| Crystal | Functional | Remark | Dissociation energy at 0 K [eV] |
|---|---|---|---|
| the gas-phase dissociation SnH2(OH2)⁺ (in loosely held pieces) → SnH(OH2)⁺ + H | ωB97M-V//ωB97X-D3(BJ) | not checked against measurements | 1.83 |
| gas-phase reaction CoCl₂(NH₃)⁻ (weakly bound complex) → CoCl(NH₃)⁻ + Cl | ωB97M-V//ωB97X-D3(BJ) | not checked against measurements; a ground state's spin is unsure | 5.06 |
| the gas-phase dissociation FeCp(OH)⁺ → Fe(OH)⁺ + Cp | ωB97M-V//ωB97X-D3(BJ) | not checked against measurements; a ground state's spin is unsure; spin-contaminated | 3.22 |
| the gas-phase dissociation WF2Cl⁻ → WFCl + F⁻ | ωB97M-V//ωB97X-D3(BJ) | not checked against measurements; a ground state's spin is unsure | 3.38 |
| gas-phase reaction CFI₂⁻ → CFI + I⁻ | ωB97M-V//ωB97X-D3(BJ) | not checked against measurements | 0.88 |
| gas-phase dissociation IrCp(CO)(NMe3)⁺ → Ir(CO)(NMe3) + Cp⁺ | ωB97M-V//ωB97X-D3(BJ) | not checked against measurements | 5.47 |
| gas-phase reaction MoCl(NH₂)⁻ → Mo(NH₂) + Cl⁻ | ωB97M-V//ωB97X-D3(BJ) | not checked against measurements; a ground state's spin is unsure; a structure keeps a stray imaginary mode | 1.99 |
| gas-phase dissociation CrO2HEt⁻ (rearranged) → Cr(O)HEt + O⁻ | ωB97M-V//ωB97X-D3(BJ) | not checked against measurements; unsure, as CCSD(T) disagrees; the double hybrid and the other functionals disagree | 6.14 |